Calculated properties

Br2Cs2I2Pt (#25)
functional: GGA-PBEsol
electron effective mass: 0.72 electron masses

LiNaTe (#129)
functional: rSCAN
remark: doubtful
electron effective mass: 0.45 electron masses

BaO8SnV2 (#164)
functional: HISS+SOC
electron effective mass: 2.37 electron masses

IrLiSe2 (#164)
functional: TASK
remark: doubtful
electron effective mass: 0.58 electron masses

SrCa2MgO4 (Cmmm)
functional: HLE16
electron effective mass: 0.77 electron masses

AlF6Y (#225)
functional: HSE
electron effective mass: 0.62 electron masses

H6IrKLiRb (#216)
functional: GGA-PBEsol
electron effective mass: 0.46 electron masses

In2MgS4 (#121)
functional: TASK
electron effective mass: 0.29 electron masses

RbKO2 (C2/c)
functional: SCAN+rVV10
electron effective mass: 0.97 electron masses

CaB2ZrS3O3 (P1)
functional: r²SCAN
electron effective mass: 1.71 electron masses

LaMg2P3Zn (#194)
functional: BEEF-vdW
electron effective mass: 0.51 electron masses

BeHgSe3Zn (#44)
functional: TASK
electron effective mass: 0.17 electron masses